monoclinic Cr1 S6 Sb2 (C2/m, #12)
functional: r²SCAN+rVV10
S 3p-band center vs. EF (occupied states): -3.40 eV